Computed values

Compound; Symmetry; Functional; Result
Au3CuTi4; #99; r2SCAN meta-GGA; "average Bader volume of Ti 12.6 Å3; average Bader volume of Cu 15.3 Å3; average Bader volume of Au 21.3 Å3"
Ag2Au2Ga3; C2/m; r2SCAN meta-GGA; "average Bader volume of Ag 18.7 Å3; average Bader volume of Au 21.9 Å3; average Bader volume of Ga 15.6 Å3"
Ag6ZnGa8; R-3; r2SCAN meta-GGA; "average Bader volume of Ag 18.8 Å3; average Bader volume of Zn 16.9 Å3; average Bader volume of Ga 17.2 Å3"
SbF3; #19; r2SCAN meta-GGA; "average Bader volume of Sb 18.7 Å3; average Bader volume of F 15.3 Å3"
C34H28N6O2; P-1; r²SCAN+rVV10; "average Bader volume of C 9.8 Å3; average Bader volume of H 6.2 Å3; average Bader volume of O 14.1 Å3; average Bader volume of N 15.8 Å3"
C8H24Br3N4O4Pd; #5; r²SCAN+rVV10; "average Bader volume of N 11.5 Å3; average Bader volume of H 4.7 Å3; average Bader volume of Pd 13.4 Å3; average Bader volume of C 6.9 Å3; average Bader volume of O 16.8 Å3; average Bader volume of Br 37.3 Å3"
TiHf3O8; #121; r2SCAN meta-GGA; "average Bader volume of Hf 9.7 Å3; average Bader volume of Ti 7.2 Å3; average Bader volume of O 11.8 Å3"
Fe10ScSi2; #71; r2SCAN meta-GGA; "average Bader volume of Sc 10.8 Å3; average Bader volume of Fe 12.2 Å3; average Bader volume of Si 14.7 Å3"
Rh4MnCa2P3; #115; r2SCAN meta-GGA; "average Bader volume of Ca 12.4 Å3; average Bader volume of Mn 11.9 Å3; average Bader volume of Rh 18.5 Å3; average Bader volume of P 16.9 Å3"
Mg2RhBi2; I41/amd; r²SCAN+rVV10; "average Bader volume of Mg 8.2 Å3; average Bader volume of Rh 28.2 Å3; average Bader volume of Bi 38.2 Å3"
AlZr6S2; #58; r2SCAN meta-GGA; "average Bader volume of Zr 18.6 Å3; average Bader volume of Al 23.4 Å3; average Bader volume of S 21.2 Å3"
InMg5Sc2; #38; r2SCAN meta-GGA; "average Bader volume of Sc 16.8 Å3; average Bader volume of Mg 15.9 Å3; average Bader volume of In 47.5 Å3"